Computed values

- underdense amorphous InGaZnO<sub>4</sub> of density 5.53 g/cm³, In atom (bonded to 5 O at 2.01 to 2.21 Å), defect-free, quenched sample 7: r2SCAN meta-GGA (remark: such values missed their lab check, which had only other elements; a learned potential made the glass) quadrupole coupling C_Q of ¹¹⁵In 97 MHz, field-gradient asymmetry η 0.57